gallium(III) nitride (GaN), Si_N by DD-RSH-CAM → nearest-neighbor Si-Ga distance (charge state 0) 2.22 Å, Δr(Si) from the lattice site, q = 0 0.09 Å, nearest-neighbor Si-Ga distance (charge state -1) 2.18 Å, Δr(Si) from the lattice site, q = -1 0.05 Å